| Formula | Space group | Functional | Highest lattice vibrational frequency [cm^-1] | Zone-center wavenumber νLO of the highest longitudinal mode [cm^-1] | Average phonon wavenumber [cm^-1] | Debye temperature ΘD based on the mean phonon frequency ⟨ω⟩ [K] | Maximum phonon gap width Δω_max [cm^-1] | E_ZPE [meV/atom] |
|---|---|---|---|---|---|---|---|---|
| orthorhombic MnSO4 (manganese(II) sulfate) | Pmn2_1, #31 | r²SCAN+U | 1271 | 1266 | 483 | 927 | 312 | 89.9 |